[PBE] InScY2N4 (#166), +1% (10-10) biaxial strain: (10-10) out-of-plane strain = -0.583 %
[PBEsol] CdAu4La2Ge (#166), +1.6% (10-10) biaxial strain: (10-10) out-of-plane strain = -2.024 %
[PBEsol] CoNiSi4 (R-3m), +2% biaxial strain in the (10-10) plane: (10-10) out-of-plane strain = -1.589 %
[PBEsol] ScLiCs2Cl6 (#166), +3.6% (10-10) biaxial strain: (10-10) out-of-plane strain = -2.112 %
[PBEsol] PdCo (#166), +1.5% (10-10) biaxial strain: (10-10) out-of-plane strain = -1.214 %
[PBE] ZrMoN2 (R-3m), +0.75% biaxial strain in the (10-10) plane: (10-10) out-of-plane strain = -0.820 %
[PBE] ZrHf2N2 (#166), -1.2% (10-10) biaxial strain: (10-10) out-of-plane strain = 0.736 %
[PBEsol] Fe3Co2Mn (P-3m1), +2% biaxial strain in the (10-10) plane (remark: doubtful): (10-10) out-of-plane strain = -1.429 %
[PBE] 3R-InCuO2, +1.6% (10-10) biaxial strain: (10-10) out-of-plane strain = -1.531 %
[PBE] GeSiCSn (#160), -1.2% (10-10) biaxial strain: (10-10) out-of-plane strain = 1.123 %
[PBE] Sc4InN5 (R-3m), +1.5% biaxial strain in the (10-10) plane: (10-10) out-of-plane strain = -0.735 %
[PBEsol] TaAlK4Cl12 (#166), +1.6% (10-10) biaxial strain: (10-10) out-of-plane strain = -0.892 %